With hybrid DFT (HSE06), we obtain for CsMnZrF7 (Cmcm) a theoretical electronic band gap of 6.05 eV.
Calculations on Br1 Cl6 Os1 Rb2 (P$\bar{1}$) with hybrid DFT (HSE06) yield a theoretical electronic band gap of 0.89 eV.
With hybrid DFT (HSE06), we obtain for Ag1 K1 Na1 P1 S4 (I$\bar{4}$) a theoretical electronic band gap of 3.21 eV.
With DFT (r2SCAN), we obtain for Pa5 S6 (C2/m) a theoretical electronic band gap of 0.00 eV.
With DFT (r2SCAN), we obtain for Ge2 Nb1 Ta1 Zr2 (Immm) a theoretical electronic band gap of 0.00 eV.
Calculations on Ca3Au2Zn3 (Cmcm) with DFT (r2SCAN) yield a theoretical electronic band gap of 0.00 eV.
Calculations on Ba1 Be2 N2 (I4/mcm) with hybrid DFT (HSE06) yield a theoretical electronic band gap of 2.32 eV.
Calculations on Fr2 O3 Pu1 (Cmc2$_{1}$) with hybrid DFT (HSE06) yield a theoretical electronic band gap of 3.15 eV.
Calculations on Au2 Br1 I1 Rb4 (P2/m) with hybrid DFT (HSE06) yield a theoretical electronic band gap of 3.39 eV.
With hybrid DFT (HSE06), we obtain for Ba3 In1 P3 (Cmce) a theoretical electronic band gap of 1.28 eV.
With r2SCAN+rVV10, we obtain for Br6 Cs2 La1 Rb1 (P2$_{1}$/c) a theoretical electronic band gap of 4.69 eV.
With DFT (r2SCAN), we obtain for TiNiPtGa (I-4m2) a theoretical electronic band gap of 0.00 eV.
Calculations on Bi1 Cs1 Rb2 (Fm$\bar{3}$m) with hybrid DFT (HSE06) yield a theoretical electronic band gap of 0.94 eV.
Calculations on C2 La1 Ru1 (Cmcm) with DFT (r2SCAN) yield a theoretical electronic band gap of 0.00 eV.
With hybrid DFT (HSE06), we obtain for O4 V2 Zn1 (P1) a theoretical electronic band gap of 2.53 eV.
Calculations on Ca1 H5 La1 (I4$_{1}$md) with hybrid DFT (HSE06) yield a theoretical electronic band gap of 1.65 eV.